First-principles data

| formula | space group | case | lab value | functional | remark | calculated band gap [eV] |
|---|---|---|---|---|---|---|
| Ag8P | I4/mmm, #139 | - | - | HSE12s | - | 0.00 |
| Sc2TlInSe4 | P2/m | - | - | r2SCANh+SOC | - | 0.80 |
| Hf4Zr2GaBi2 | Amm2, #38 | - | - | HSE12s | - | 0.00 |
| ordered Ta0.5Nb0.5Ru | P4/mmm, #123 | - | - | optPBE-vdW | - | 0.00 |
| CsRbNa4AsP | C2, #5 | - | - | rMS-RPBEl | - | 0.63 |
| Sc3RhGa3Si2 | P-62m, #189 | (10-10) face, 17.0 Å thick | - | DFT-HSE06 | - | 0.00 |
| TiNbMoCo | Imm2, #44 | - | - | DFT-r2SCAN | - | 0.00 |
| NaSbSeS | P2/m, #10 | - | - | CAM-B3LYP | - | 3.76 |
| GdNiAl | P-62m, #189 | (10-10) face, 5.9 Å thick | - | HISS | - | 0.00 |
| Zr2Co2Al | C2/m, #12 | - | - | PBEsol+DMFT | - | 0.00 |
| Co4NiAl5 | P4/mmm, #123 | (110) face, 8.0 Å thick | - | DFT-HSE06 | - | 0.00 |
| Ni2B | Fm-3m, #225 | (311) face, 8.7 Å thick | bulk Ni2B (I4/mcm): band gap 0 eV (metallic, no gap) | vdW-DF2 | - | 0.00 |
| Al3BNP3 | Cm, #8 | (010) face, 3.5 Å thick | - | DFT-HSE06 | - | 3.03 |
| ZrSn2S2Se4 | Cm | sheet, 2 layers | - | HLE17 | - | 0.66 |
| ZrNb2Mo | P4/mmm | (110) surface, 4.6 Å film | - | DFT-PBEsol | - | 0.00 |
| LaAu3Al3 | Pmmn, #59 | (100) face, 8.8 Å thick | - | DFT-HSE06 | - | 0.00 |
| ordered SrS0.8Se0.2 | C2/m, #12 | (100) face, 12.3 Å thick | - | DFT-HSE06 | - | 1.60 |
| NbRhCoGa | F-43m | (110) surface, 8.6 Å film | - | DFT-r2SCAN | - | 0.00 |
| Fr2Zn2Te3 | C2/m, #12 | (010) face, 8.9 Å thick | - | DFT-HSE06 | doubtful: the cells may differ in a second way, such as a distortion that only some of them made, so their differences needn't come from the stated change | 2.47 |
| SrGa2Al | Pnma, #62 | - | - | HISS | - | 0.00 |
| SrMgSi | Pnma, #62 | (100) face, 15.5 Å thick | - | HSE12s | - | 0.21 |
| Ca5PdAu4 | P4/mmm, #123 | (110) face, 7.5 Å thick | - | DFT-r2SCAN | - | 0.00 |
| Ag2PdF4 | - | (010) film, about 9 Å thick (on the ordered crystal's own axes) | - | BLYP | - | 1.19 |
| Ag3In2GaSe6 | C2/m, #12 | - | - | DFT-HSE06 | - | 0.00 |
| VS2 | P42/mnm | - | - | DFT-PBEsol | - | 0.00 |
| TaPd | P4/mmm, #123 | - | - | PBEsol+DMFT | - | 0.00 |
| ordered SnTe0.25S1.75 | P3m1, #156 | sheet, number of layers: 1 | - | GW (G0W0 from r2SCAN) | - | 2.46 |
| Sc2Ta3C4 | C2/m, #12 | - | - | HSE12 | - | 0.00 |
| Ti2Ni3Cu3 | R32 | (10-10) surface, 9.8 Å film | - | DFT-HSE06 | - | 0.00 |
| Ni6Au2Sn9Pb3 | Pm, #6 | - | - | DFT-HSE06 | - | 0.00 |
| Ti2AlC MAX phase | P63/mmc | - | band gap 0 eV (MAX phase, a metal, no gap) | DFT-PBEsol | - | 0.00 |
| ordered Cs0.2Rb0.8I | R-3m, #166 | - | - | DFT-HSE06 | - | 4.79 |